Simulation summary

We ran DD-r2SCAN on silicon-site technetium (Tc_Si) in β-Si3N4 (N↑ − N↓ equivalent to 1 μB at q = -2 and 0 μB at q = -3, higher-lying local minimum at q = -2) (remark: one charge is never the lowest (negative U); such barriers missed their lab check, and real ones can be far lower) and found that its classical capture barrier from the configuration-coordinate curves (electron capture at charge -2) is 1.77 eV and its Marcus capture barrier (electron capture at charge -2) is 1.49 eV.